Compound & Space group & System & Functional & Remark & Result \\
\hline
bare Ge(100), with buckled dimers (p(2×2)) & - & N atom (in H3N2; bonded to 2 H and N, and to Ge of the surface) of the adsorbed product of the step N2H4 → NHNH2* + H* (N2H4 dissociates at a bond to H), coverage 0.78 per nm² & PBEsol ΔSCF on r2SCAN+rVV10 geometries & not checked against measurements; the product may have lower forms & chemical shift ΔE_b of the nitrogen 1s binding energy relative to nitrogen bonded to 2 hydrogen atoms and to nitrogen in N2H4 vapour -0.03 eV \\
the aqueous cleavage of the Hf-N bond of HfF3-NH2 (a cluster model of the oxidised surface of a nitride of Hf) by HCl & - & 3 further explicit waters, etchant at 1 mol/L, its parts already together, a path on which the metal first binds the new group & LC-ωPBE-D3(BJ)/SMD//B3LYP-D4 & this method missed its lab check; includes the metal's uptake of water; the metal may hold too few waters & ΔG_RC relative to isolated reactants (T = 25 °C) -180.5 kJ/mol; first transition-state free energy referenced to the reactants at infinite separation (hafnium–chlorine bond formation, 25 °C) -141.9 kJ/mol; G_rel of the intermediate after coordination of a new non-water ligand to the metal and before bond cleavage (25 °C, reference: separated reactants) -180.8 kJ/mol; Gibbs free energy ΔG at 25 °C of the second transition state, in which the Hf–N bond breaks and H is transferred, referenced to infinitely separated reactants -133.2 kJ/mol; G_rel of the product complex (25 °C, reference: infinitely separated reactants) -193.0 kJ/mol \\
layered hexagonal phase of AlN containing calcium at 8.33% and zirconium at 8.33% of the cation sites, constrained to stay flat & - & wz (0001) in-plane lattice, ε_∥ = +3%, 1 SQS, Al40Ca4Zr4N48 & DFT-r2SCAN & the same calculation in HSE06 missed its lab check & calculated bandgap energy (counting any defect levels) 1.96 eV \\
Si & Fd-3m & interstitial Mg at the 90° Shockley partial, Burgers vector 1/6⟨112⟩, line along ⟨110⟩, glide plane (111), core structure: glide set, with the single-period reconstruction, one defect per 15.4 Å of line & dielectric-dependent r2SCAN hybrid on r2SCAN geometries & the same calculation in r2SCAN missed its lab check; the clean core has a lower form, which was corrected for & defect–dislocation interaction energy at E_F = E_g/2 above the VBM, attraction counted as positive, charge +1 at the core and +2 in bulk 0.85 eV \\
4H-SiC & P63mc & Si on C's site next to vanadium (V, which isn't a vacancy) on Si's site, 4H polytype, charge +2, spin 1/2, on the hexagonal site of C and the hexagonal site of Si, about Cs symmetry, nucleus: Si with 4 C at 1.82 to 1.95 Å and 1 V at 2.42 Å, 2.42 Å from the atom with the most spin, mean of 2 alike & r2SCAN on HSE06 geometries & - & integrated spin magnetization in the atom's Voronoi volume 0.010 electrons \\
splitting of the germanium–oxygen bond of Ge(OH)3-OSiH3, a cluster mimicking the oxide formed from SiGe, by a water molecule in aqueous solution & - & no additional explicit waters, 1 M etchant, direct pathway without adduct formation & PBE0-D3(BJ)/SMD//B3LYP-D4 & this method missed its lab check & ΔG_RC relative to isolated reactants (T = 25 °C) 9.1 kJ/mol; TS ΔG relative to infinitely separated reactants, Ge-O bond formation, Ge-O bond cleavage and H transfer, 25 °C 103.0 kJ/mol; G_rel of the product complex (25 °C, reference: infinitely separated reactants) 21.9 kJ/mol \\
third transition state in the aqueous cleavage of the Si-Si bond of SiF3-Si(OH)3 (a cluster model of silicon) by F⁻ & - & 3 further explicit waters, etchant at 1 mol/L, associative path; at this point: Si-Si breaks & ωB97M-V/SMD//B3LYP-D4 & - & Si-Si Wiberg bond order (bond to the leaving group) 0.18; IAO partial charge of the central Si 1.97 e; leaving Si atom charge (IAO) 0.93 e \\
gaseous Mn(EtCp)(OH)⁺ & - & quintet, cation of: (ethylcyclopentadienyl)(hydroxo)manganese & ωB97X-D3(BJ) & - & shortest central atom–ligand distance d(Mn–C) 2.243 angstrom; max. central atom-ligand distance d(Mn-C) 2.303 angstrom; d(Mn–O) 1.757 angstrom; EtCp-Mn-O angle 154 degrees \\
O3 on the bare, symmetric-dimer (2×1)-reconstructed diamond(100) surface & - & undissociated, 0.99 molecules/nm² & rev-vdW-DF2//r2SCAN+rVV10 & the same calculation in r2SCAN+rVV10 missed its lab check & energy of adsorption, negative when adsorption is favorable -4.62 eV \\
α-cristobalite SiO2(101) with 4.9 × 10¹⁴ F atoms per cm² & - & ligand transfer F* + AlF(CH3)2 → CH3* + AlF2(CH3), which hands CH3 to a top Si atom (originally bonded to 3 O and 1 F), A = 1.63 nm² per surface cell & r2SCAN+rVV10 & this method missed its lab check on barriers; a higher saddle may lie on the way & energy barrier from the adsorbed state 0.85 eV; relative energy of the transition state, with the separated reactants as zero 0.23 eV; barrier for the reverse step, starting from an intermediate 1.58 eV; overall barrier including desorption (largest rise from any state to a later one) 0.85 eV \\
CH3O/Ir(211) precovered with hfac at a density of 1.6 nm⁻² & - & 1.82 nm² cell, hfac: hexafluoroacetylacetonate & r2SCAN+rVV10//rev-vdW-DF2 & the same calculation in rev-vdW-DF2 missed its lab check on clean surfaces & formation energy taking CH4(g), H2O(g) and H2(g) as reference states 0.02 eV \\
zincblende zinc sulphide & #216 & Ti_Zn, total magnetic moment 1 μB for q = +1 and 2 μB for q = 0 & DFT-r2SCAN & - & configuration-coordinate difference ΔQ between the q = +1 and q = 0 equilibrium geometries 1.57 amu^½ Å; maximum atomic displacement between charge states +1 and 0 0.08 angstrom \\